First-principles data

formula, symmetry, system, theory, remark, result
BaCoO3, "R-3m, No. 166", "V_{Ba}^{0} (19-fold site), calculated in a cell of 30 atoms", DFT (PBEsol), -, mean density of states in a window of roughly ±0.4 eV centred on E_F 0.603 states/eV per atom; electron spin polarization in an energy window around E_F -67.30 %; net spin magnetic moment per cell 8 μ_B; largest local spin magnetic moment μ_spin 1.002 μ_B
(110) HfRhScZn surface, "P4mm, No. 99", 4.6 Å thin film, DFT (PBEsol), -, workfunction 3.85 eV
AsIn3NSb, "Cm, No. 8", "V_{In}^{0} (site 2 of 3), 36-atom simulation cell, with respect to the elemental phases", MS1, doubtful: it includes the strain energy of another functional's geometry, E_form 1.74 eV
Mg4NbPd5, "P4/mmm, No. 123", -, r2SCAN+rVV10, doubtful: it includes the strain energy of another functional's geometry, ΔE_f -0.60 eV/atom
Al6CuNi3Pt2, "Cm, No. 8", -, r2SCAN meta-GGA, -, unit-cell parameter a 12.52 Å; b 4.167 Å; c-axis lattice parameter 7.238 Å
Cu2GeSeTe2, "Cm, No. 8", -, HSE12s, -, calculated band gap 0.00 eV
AlCaCu2, "R-3m, No. 166", -, HSE06 hybrid DFT, -, mean density of states in a window of roughly ±0.4 eV centred on E_F 0.350 states/eV per atom
In2Ir3Zr2, "R-3m, No. 166", "V_{Zr}^{0}, calculated in a cell of 28 atoms", vdW-DF3-opt1, -, mean density of states in a window of roughly ±0.4 eV centred on E_F 0.434 states/eV per atom
(100) IrY3 surface, "Pnma, No. 62", 10.7 Å thin film, TM, -, workfunction 3.17 eV
Hg3MgSTe3, "Amm2, No. 38", -, DFT (PBEsol), -, volumetric mass density 6.783 g/cm3; ⟨d_NN⟩ 2.669 Å; unit-cell parameter a 4.499 Å; b 8.970 Å; c-axis lattice parameter 12.63 Å; average distance d_avg from Hg to the 4 nearest atoms 2.751 Å
MgBe2Se3, Cc, -, DFT (PBEsol), -, volume 19.6 Å³ per atom
FeRh2S4, I41/amd, "neutral C interstitial, 28-atom cell", DFT (PBEsol), -, mean density of states in a window of roughly ±0.4 eV centred on E_F 0.534 states/eV per atom